First-principles data

* Ge3SeTe2 (space group C2/c): DFT-PBEsol (remark: doubtful: the gap is so narrow that the bands may be crossed or inverted) theoretical band gap 0.08 eV
* Al4Cu2Rh (space group Cmmm): DFT-HSE06 (remark: doubtful: it includes the strain energy of another functional's geometry) formation energy -0.58 eV per atom
* PtRbO6Cl (space group P312), under uniaxial strain of +1% in the [0001] direction, other dimensions fixed: DFT-PBEsol (remark: without LO-TO splitting) highest zone-center phonon 726 cm⁻¹
* Ga2Au2HfLa (space group P-6m2): rSCAN density of states within about 0.2 eV of the Fermi level 0.681 states/eV per atom
* Mg3CuO4 (space group Pm-3m): mBEEF volume 9.2 Å³ per atom
* Al4ZrTiO10 (space group Amm2): r²SCAN+D3(BJ)-ATM hole mass (harmonic mean over directions) 1.125 m_e
* Sr2PdPtGe6 (space group Amm2): DFT-PBEsol lattice constant a 6.308 Å, lattice constant b 6.351 Å, lattice constant c 10.11 Å, density 7.486 g/cm³, mean distance to the nearest neighbour 2.645 Å
* HgCd2MgS4 (space group Pm), ε_[001] = -2.4%, uniaxial: DFT-r2SCAN lattice constant a 6.758 Å, lattice constant b 4.191 Å, lattice constant c 6.965 Å, density 4.865 g/cm³, mean distance to the nearest neighbour 2.494 Å, shortest distance from Mg to its first shell of neighbours 2.446 Å